First-principles data

We ran r2SCAN+SOC on a (100)-oriented Ag4BaSb2 surface (P4_2/mnm, No. 136) (slab thickness = 12.7 Å) and found that its vacuum work function is 4.2 eV.

We ran rev-vdW-DF2 on Ba2PtGa (R3m) (remark: doubtful) and found that its ⟨vF⟩ is 2.553 10⁵ m/s.

We ran HSE06 hybrid DFT on a (11-20)-oriented BiSnAuPd surface (P3m1, No. 156) (slab thickness = 4.3 Å) (remark: doubtful: it includes the strain energy of another functional's geometry) and found that its specific surface energy is 0.6 J m⁻².

When TlYSeTe (P-6m2, No. 187) is calculated with GGA-PBEsol, the Debye temperature (elastic) is 190.8 K.

We ran r2SCAN+SOC on Pd4W (R-3m, No. 166) and found that its average DOS within approximately ±0.2 eV of the Fermi level is 1.049 states/eV per atom.

When a neutral vacant O site (Va_O) (next to 5 Mg and 1 Ni) in NiCoMg6O8 (P4/mmm, No. 123) (32 atoms/cell) is calculated with HSE06 hybrid DFT, the calculated largest gap near EF is 1.121 eV, the calculated energy of the lowest unoccupied state relative to the highest occupied state is 1.121 eV, the net μ_spin per cell is 8 μ_B and the largest atomic spin magnetic moment is 2.709 μ_B.

When GaFeMn (I4mm, No. 107) is calculated with r2SCAN meta-GGA (remark: doubtful: it relaxed to a cell whose proportions differ from the given one's by over 8%), the average DOS within approximately ±0.2 eV of the Fermi level is 0.337 states/eV per atom, the ⟨vF⟩ is 5.904 10⁵ m/s, the spin polarization near EF is 5.07 %, the Voigt–Reuss–Hill shear modulus is 62.95 GPa, the Hill-averaged Young's modulus is 160.5 GPa and the C11 is 269.9 GPa.

We ran HSE06 hybrid DFT on Sn on the Mo site (Sn_Mo) in MoZnO4 (P2/c, No. 13) (1-in-4 replacement) and found that its lattice constant a is 4.709 angstrom, its unit cell dimension b is 5.789 angstrom, its lattice parameter c is 4.996 angstrom, its mean dopant–neighbour distance over the 4 closest atoms is 2.021 angstrom and its relative change in volume per atom is 3.225 %.

When Sn2HfS6 (P-3m1, No. 164) is calculated with DFT-LDA, the calculated largest gap near EF is 0.961 eV and the calculated energy of the lowest unoccupied state relative to the highest occupied state is 0.961 eV.

When the (101) surface of Ir2PdGa3 (P4/mmm) (14.0 Å film) is calculated with GGA-PBEsol, the vacuum work function is 4.5 eV.

When CuTiZr2 (P4/mmm, No. 123) is calculated with r2SCAN meta-GGA, the average DOS within approximately ±0.2 eV of the Fermi level is 0.739 states/eV per atom and the ⟨vF⟩ is 2.881 10⁵ m/s.

When Cd2Mg2RbKCs2Sb4 (Fmm2, No. 42) is calculated with MACE-MPA-0 (machine-learned potential), the bulk modulus B0 is 19 GPa.

We ran SCAN+rVV10 on a (11-20)-oriented NiAs-type BaO surface (P6_3/mmc, No. 194) (slab thickness = 11.2 Å) and found that its electron affinity χ is 0.7 eV. Measurements on BaO (Fm-3m) find an electron affinity of 1 eV (single crystal, approximate value, optical).

When SrMg4Ge3 (P4/mmm) is calculated with HSE06 hybrid DFT, the calculated VBM–CBM gap is 0.0 eV.

When a (001) thin film of AlGa2Au3 (film thickness ca. 10 Å, Miller indices {001} in the underlying tetragonal lattice, Cu substitution at the outermost Au positions) is calculated with GGA-PBEsol, the calculated VBM–CBM gap is 0.0 eV.

When a neutral vacant Mg site (Va_Mg) (site 2 of 2) in Zn6Mg2S7Se (Cm, No. 8) (32 atoms/cell) is calculated with r2SCAN meta-GGA (remark: doubtful: the moment doesn't fit the electron count, so bands are partly filled on this k-mesh), the calculated largest gap near EF is 2.435 eV and the calculated energy of the lowest unoccupied state relative to the highest occupied state is 0.000 eV.

We ran GGA-PBEsol on a (001) film of SrPd4Bi2 (about 11 Å thick (on the ordered crystal's own axes), with Sb for the outermost Bi) and found that its vacuum work function is 4.0 eV.

We ran r2SCAN meta-GGA on a (11-20)-oriented Cu4NiCo surface (P3m1, No. 156) (slab thickness = 5.0 Å) and found that its average DOS within approximately ±0.2 eV of the Fermi level is 0.583 states/eV per atom, its spin polarization near EF is -43.21 % and its largest atomic spin magnetic moment is 2.024 μ_B.

When In4SnMgSe8 (R3m, No. 160) is calculated with HSE06 hybrid DFT, the average DOS within approximately ±0.4 eV of the Fermi level is 0.145 states/eV per atom.

When a sheet of Hf3PtS8 (P2/m) (2 layers) is calculated with HSE12, the calculated VBM–CBM gap is 2.2 eV.

We ran r2SCAN+rVV10 on a (100)-oriented AgYSe2 surface (P-42_1m, No. 113) (slab thickness = 9.9 Å) and found that its electron affinity χ is 4.4 eV.

When OsHBr2Cl4 (C2/m, No. 12) is calculated with r2SCAN+D3(BJ) (remark: doubtful), the CBM effective mass is 1.44 m_0.

We ran GGA-PBEsol on a (100)-oriented Co2RhIr surface (I-4m2, No. 119) (slab thickness = 7.2 Å) and found that its average DOS within approximately ±0.2 eV of the Fermi level is 1.555 states/eV per atom, its spin polarization near EF is -23.03 % and its largest atomic spin magnetic moment is 1.712 μ_B.

When a neutral vacant Se site (Va_Se) in MoNbS2Se2 (P-6m2, No. 187) (24-atom simulation cell, with respect to the elemental phases) is calculated with DFT-LDA (remark: doubtful: it includes the strain energy of another functional's geometry), the E_f is 3.4 eV.

We ran r2SCAN meta-GGA on Ti3Ni2AgAl15 (Cm) and found that its average DOS within approximately ±0.4 eV of the Fermi level is 0.471 states/eV per atom and its TiNiAl5–TiAgAl5 mixing energy (R3m endmembers as reference) is 11.46 meV atom⁻¹.

When Sb substituting for Sn in Ti2ZnSn (P4/mmm) (1 in 8) is calculated with DFT-LDA (remark: doubtful: it includes the strain energy of another functional's geometry), the ΔE_sub is -0.1 eV.

We ran TASK on the (100) surface of Sb2OS2 (Cmc21) (7.7 Å film) (remark: doubtful: the cells may differ in a second way, such as a distortion that only some of them made, so their differences needn't come from the stated change) and found that its electron affinity χ is 3.3 eV.

When a (11-20)-oriented RuKTeO6 surface (P312, No. 149) (slab thickness = 5.2 Å) is calculated with r2SCAN meta-GGA (remark: not the ground state), the largest atomic spin magnetic moment is 0.442 μ_B.

We ran CAM-B3LYP on Zn2Ca2P3 (P-1, No. 2) and found that its calculated largest gap near EF is 4.138 eV and its calculated energy of the lowest unoccupied state relative to the highest occupied state is 4.138 eV.

We ran SevenNet-l3i5 (machine-learned potential) on NbW3Mo2 (Imma) and found that its bulk modulus B0 is 268 GPa.

We ran OFR2 on CrMo4 (I4/m, No. 87) (remark: doubtful: it includes the strain energy of another functional's geometry) and found that its ΔHf is 0.1 eV per atom.

We ran r2SCAN meta-GGA on Cu2Ce2Mg (P4/mbm, No. 127) and found that its magnetization M is 0.4 μB per atom.